Simulation summary

According to hybrid DFT (HSE06), Sn on Ga's site next to Zn on Ga's site in zinc-blende GaAs (F-43m) (in its lowest form at each charge) has a lowest principal value of the force dipole tensor at defect charge q = 0 (positive when it dilates the crystal) of 4.4 eV, an intermediate principal elastic dipole component, charge 0 (sign convention: positive = expansive) of 4.7 eV and a largest eigenvalue of the defect force-dipole tensor at charge 0 (positive when the defect expands the lattice) of 4.8 eV. At the DFT (r2SCAN) level, a Be dopant on a B site adjacent to a N vacancy in c-boron nitride (lowest-energy structure taken separately for each charge) (remark: not checked against measurements) shows a lowest principal value of the force dipole tensor at defect charge q = 0 (positive when it dilates the crystal) of -2.0 eV, an intermediate principal elastic dipole component, charge 0 (sign convention: positive = expansive) of 2.8 eV and a largest eigenvalue of the defect force-dipole tensor at charge 0 (positive when the defect expands the lattice) of 2.8 eV.